Calculated properties

Ag2 Ba1 Sb2 Sr1 (P-3m1) by PBEsol => elastic constant C44 27.80 GPa, Poisson's ratio (Hill average) 0.237, longitudinal speed of sound in a polycrystal 3.631 km/s, transverse speed of sound in a polycrystal 2.131 km/s, elastic Debye temperature 229.4 K
C4 Nb1 Ta2 V1 (Pmmm) by PET-OMAD-S (machine-learned potential) (remark: without LO-TO splitting) => top optical phonon 736 cm⁻¹
Mo6 V1 (R-3m) by PET-OMat-S (machine-learned potential) => energy of formation -0.06 eV per atom
Lu2BiSbO8 (C2) by BEEF-vdW => hole mass (harmonic mean over directions) 3.459 m_e, energy of mixing from LuBiO4 and LuSbO4 in the C2/c structure 7.952 meV/atom
L12 PtCu3, +2.4% biaxial strain in (001), no Poisson relaxation by MEAM (force field) => lowest optical phonon at the zone centre (negative if imaginary) 93.89 cm⁻¹
IrO2 (P42/mnm) by GAM => density of states within about 0.2 eV of the Fermi level 0.559 states/eV per atom
Pb3SnSe4 (R-3m), -3% biaxial strain in the (0001) plane, other dimensions held by PBEsol => energy relative to the unstrained cell 19.90 meV/atom, mean in-plane stress, positive in tension -4.063 GPa
C1 Ge4 Sn3 (P3m1), uniaxially strained by -1% along [0001] by PET-OMAD-S (machine-learned potential) => energy relative to the unstrained cell 0.815 meV/atom, uniaxial stress, positive in tension -1.148 GPa
Al3 As2 P1 (P6_3mc), uniaxially strained by -3% along [1-100] by PET-OMAD-S+D3(BJ) (machine-learned potential) => volume 21.2 Å³ per atom
Ca1 Ir1 Sn1 (P4/nmm) by r2SCAN => volume 23.1 Å³ per atom
Mg1 Se2 Te1 Zn2 (Imm2) by r2SCAN+rVV10 => energy of formation -0.88 eV per atom
Cs2 H6 K1 Rh1 (Fm-3m) by HSE06 => theoretical smallest direct gap 4.142 eV, shear modulus (Hill average) 12.35 GPa, Young's modulus (Hill average) 31.30 GPa, elastic constant C11 34.29 GPa, elastic constant C12 16.40 GPa, elastic constant C44 15.33 GPa